Computed values

Calculations on a (201)-oriented surface of TaFePd₆ in P4/mmm, tetragonal with DFT-r2SCAN yield an E_vac − EF of 4.93 eV. Calculations on a (101)-oriented surface of MnSiB in P2₁/m, monoclinic with DFT-r2SCAN yield an E_vac − EF of 4.84 eV. Calculations on a (111)-oriented surface of KSbO3-type Bi₃Ir₃O₁₁ with DFT-r2SCAN yield an E_vac − EF of 5.37 eV. Calculations on a (011)-oriented surface of ZrTiC in Pmmn, orthorhombic with DFT-r2SCAN yield an E_vac − EF of 3.54 eV. With DFT-r2SCAN, we obtain for a (102)-oriented surface of Cu₃AsTe₄ in I-42m, tetragonal an E_vac − EF of 5.13 eV. Calculations on the (110) surface of MgPd4Au4 in I4/mmm with DFT-r2SCAN yield an E_vac − EF of 5.05 eV. Calculations on the (110) surface of LiAlSi in F-43m with DFT-r2SCAN yield an E_vac − EF of 3.89 eV. Calculations on a (01-15)-oriented surface of MnCo₂Al₄ in R-3m, rhombohedral with DFT-r2SCAN yield an E_vac − EF of 4.46 eV. With DFT-r2SCAN, we obtain for a (21-30)-oriented surface of NdVGe₃ in P6₃/mmc, hexagonal an E_vac − EF of 4.37 eV. Calculations on a (10-1)-oriented surface of Mn₆Fe₇ in C2/m, monoclinic with DFT-r2SCAN yield an E_vac − EF of 4.00 eV. Calculations on a (01-11)-oriented surface of GeTe₂ in P-3m1, trigonal with r2SCAN+rVV10 yield an E_vac − EF of 4.91 eV. With DFT-r2SCAN, we obtain for a (01-12)-oriented surface of Ag₆MnF₁₂ in R-3, rhombohedral an E_vac − EF of 6.51 eV.